Simulation summary

Calculations on Ba3ZnFe2O9 in P-3m1 with r2SCAN+U yield a L* (CIELAB colour) of 56, a colour parameter a* of 2, a CIE 1976 b* coordinate of -2 and a CIELAB chroma of 3. With r2SCAN meta-GGA, we obtain for Sr2AgZn4In3 in P-4m2 a L* (CIELAB colour) of 84, a colour parameter a* of -1, a CIE 1976 b* coordinate of 9 and a CIELAB chroma of 9. With r2SCAN meta-GGA, we obtain for Ni2Cu2Zn in C2/m a L* (CIELAB colour) of 81, a colour parameter a* of 2, a CIE 1976 b* coordinate of 2 and a CIELAB chroma of 3. With r2SCAN meta-GGA, we obtain for Pd5ZnAl6 in P2/m a L* (CIELAB colour) of 75, a colour parameter a* of -2, a CIE 1976 b* coordinate of -1 and a CIELAB chroma of 2.